vdW-DF-C09 run on Nb2SnBaO6 (P4/mmm, no. 123) finished: near-Fermi-level density of states (DOS, window half-width ≈ 0.2 eV) = 0.304 states/eV per atom
revPBE run on Ni6BSi2 (P-62m, no. 189) finished: near-Fermi-level density of states (DOS, window half-width ≈ 0.2 eV) = 0.445 states/eV per atom
PBEsol run on TaVO4 (I-4m2, no. 119), -3% biaxial strain in the (110) plane finished: near-Fermi-level density of states (DOS, window half-width ≈ 0.2 eV) = 0.547 states/eV per atom, DOS spin polarization near EF = 91.36 %, maximum local spin moment = 1.720 μ_B, E_strain = 12.65 meV atom⁻¹, mean biaxial stress (tension positive) = -5.071 GPa
r2SCAN run on PbCd3S4 (Cmmm, no. 65) finished: near-Fermi-level density of states (DOS, window half-width ≈ 0.2 eV) = 0.046 states/eV per atom
PBE run on NbTa3C4 (C2/m, no. 12), +1% uniaxial strain along [001], other dimensions held finished: near-Fermi-level density of states (DOS, window half-width ≈ 0.2 eV) = 0.342 states/eV per atom, E_strain = 1.951 meV atom⁻¹, applied uniaxial stress (σ > 0 for tension) = 5.637 GPa
r2SCAN run on Bi2CuAgNi4 (Pm, no. 6) finished: near-Fermi-level density of states (DOS, window half-width ≈ 0.2 eV) = 0.686 states/eV per atom
WC run on AgCuRu (I4mm, no. 107), +0.5% biaxial strain in the (110) plane finished: near-Fermi-level density of states (DOS, window half-width ≈ 0.2 eV) = 0.885 states/eV per atom, ⟨vF⟩ = 3.959 10⁵ m/s
LDA run on NiPd2PtSi4 (Pm, no. 6), +3% biaxial strain in the (001) plane finished: near-Fermi-level density of states (DOS, window half-width ≈ 0.2 eV) = 0.253 states/eV per atom